## gaseous SiF2(OEt)⁺, singlet, cation of: ethoxodifluorosilicon
ωB97X-D3(BJ) results
Hirshfeld charge on the Si atom: 1.00 e
Hirshfeld charge on each F atom: -0.09 e
Hirshfeld charge on the ethoxo ligand: 0.17 e

## gaseous SiCpMe⁺, doublet, cation of: (cyclopentadienyl)(methyl)silicon
ωB97X-D3(BJ) results
Hirshfeld charge on the Si atom: 0.45 e
Hirshfeld charge on the cyclopentadienyl ligand: 0.48 e
Hirshfeld charge on the methyl ligand: 0.08 e
Hirshfeld spin population on the Si atom: 0.55
Hirshfeld spin population on the cyclopentadienyl ligand: 0.23
Hirshfeld spin population on the methyl ligand: 0.22